Calculated properties

When α-ditantalum carbide ((0001) plane strained biaxially by -3.6%, remaining dimensions unchanged) is calculated with r²SCAN, the ρλ along the c-axis is 19.75 10⁻¹⁶ Ω m², the elastic strain energy is 81.80 meV/atom and the average in-plane stress (tensile positive) is -28.54 GPa.